DFT results

According to r2SCAN+rVV10, the reaction Al(iBu)3 → Al(iBu)2* + iBu* (Al(iBu)3 = triisobutylaluminium) at a full inhibitor layer of butanethiol (bound by BuSH → C4H9S* + ½ H2; 6.1 per nm²), less one molecule per cell, on clean W(110) (cell footprint 1.48 nm²) (remark: not checked against measurements; from a constrained structure, not a true saddle; the inhibitors move aside, over an unknown barrier; the reference layer relaxed to a lower form) has a saddle-point energy relative to the isolated reactants of 5.49 eV, an energy barrier with respect to the adsorbed state of 6.22 eV and a ΔE‡ shift of the TS level by the inhibitor (inhibited − uninhibited, best site on each) of 8.52 eV. According to r2SCAN+rVV10, the reaction [C6H4FN]H* + Hf(NMe2)4 → [C6H4FN]Hf(NMe2)3* + HNMe2 (Hf(NMe2)4 = tetrakis(dimethylamido)hafnium) at a full inhibitor layer of FC6H4NH2 (bound by FC6H4NH2 + OH* → C6H5NF* + H2O; 3.3 per nm²) on a-HfO2 slab with 6.7 surface OH per nm² (cell footprint 1.19 nm²) (remark: not checked against measurements; an unconfirmed saddle; one patch of a glass that a learned potential made; other bonds change too) has a saddle-point energy relative to the isolated reactants of 0.23 eV and an energy barrier with respect to the adsorbed state of 1.09 eV.